## In2Te2S (#44)
HSEsol results
net magnetic moment μ: 0.00 μB/atom

## Ru4Ta11 (#136)
DFT-PBEsol results
net magnetic moment μ: 0.00 μB/atom

## Al3PdGd2 (#11)
DFT (r2SCAN) results
remark: the magnetic order is undecided
net magnetic moment μ: 0.00 μB/atom

## AlGa3Zr3 (#12)
r2SCAN+rVV10 results
net magnetic moment μ: 0.00 μB/atom

## Hf5ScSi4 (#83)
DFT (r2SCAN) results
net magnetic moment μ: 0.08 μB/atom

## Sb2O5Se (#39)
r2SCAN+rVV10 results
net magnetic moment μ: 0.00 μB/atom

## GaPt11S24 (#148)
rev-vdW-DF2 results
net magnetic moment μ: 0.00 μB/atom

## La4B2N5 (C2/m)
DFT (r2SCAN) results
net magnetic moment μ: 0.00 μB/atom